Calculated properties

* TiZrTaSe₆, two-dimensional structure, with the lattice vectors of HfZrTaSe₆: DFT-LDA work function φ 5.38 eV
* ReMoTe₄, two-dimensional structure: DFT (PBE) work function φ 4.36 eV
* GeIn₂Te₄, two-dimensional structure: DFT-LDA work function φ 5.39 eV
* ordered Ta₂Se₀.₅S₀.₅, two-dimensional structure: DFT (PBE) (remark: doubtful) work function φ 3.68 eV